HSE run on Rb2CeYSe4 (space group P2/m) finished: calculated lowest direct bandgap = 2.88 eV
HSE run on BiNiF6 (space group P312) finished: calculated lowest direct bandgap = 1.37 eV
HSE run on Rb3Au2TlSb2 (space group Pm) finished: calculated lowest direct bandgap = 1.14 eV, bandgap calculated with spin–orbit coupling (SOC) = 0.25 eV, calculated smallest same-k valence-to-conduction gap with SOC = 1.05 eV
r²SCAN+rVV10 run on C8H8Ag2N6O7S (space group Cc) finished: calculated lowest direct bandgap = 2.07 eV
r²SCAN+rVV10 run on TlSbBr4 (space group C2/c) finished: calculated lowest direct bandgap = 2.49 eV, bandgap calculated with spin–orbit coupling (SOC) = 2.36 eV
HSE run on NaLuMo2O8 (space group I-4) finished: calculated lowest direct bandgap = 4.51 eV, bandgap calculated with spin–orbit coupling (SOC) = 4.50 eV
r²SCAN+rVV10 run on BeAl2Po4 (space group I-4) finished: calculated lowest direct bandgap = 1.40 eV, bandgap calculated with spin–orbit coupling (SOC) = 0.61 eV
HSE run on Sr8Co3N8 (space group C2/m) finished: calculated lowest direct bandgap = 1.42 eV
r²SCAN+rVV10 run on K3Er2ScSe6 (space group C2/m) (remark: 4f levels left out) finished: calculated lowest direct bandgap = 2.60 eV
HSE run on Ba2MgO3 (space group C2/c) finished: calculated lowest direct bandgap = 5.08 eV, bandgap calculated with spin–orbit coupling (SOC) = 5.07 eV
HSE run on La2CdPtO6 (space group P2_1/c) finished: calculated lowest direct bandgap = 3.27 eV, bandgap calculated with spin–orbit coupling (SOC) = 3.18 eV, calculated smallest same-k valence-to-conduction gap with SOC = 3.18 eV
HSE run on Rb2Ni3PdF12 (space group R-3m) finished: calculated lowest direct bandgap = 1.87 eV